First-principles data

orthorhombic palladium monosilicide was studied in r2SCAN, where its phonon-limited resistivity at room temperature along the most conductive direction (r2SCAN) equals 12.38 μΩ·cm.
Th2PoTe (space group Fm-3m) was studied in r2SCAN, where its phonon-limited resistivity at room temperature along the most conductive direction (r2SCAN) equals 9.26 μΩ·cm, its maximum-to-minimum directional resistivity ratio from the r²SCAN functional equals 1, its phonon-limited resistivity at 77 K from the Ziman formula (r2SCAN) equals 1.89 μΩ·cm, its temperature coefficient of the phonon-limited resistivity at room temperature in r2SCAN equals 0.345 % per K, its r2SCAN Drude scattering time τ at room temperature equals 32.6 fs and its plasma energy ħω_p (r2SCAN) equals 4.03 eV.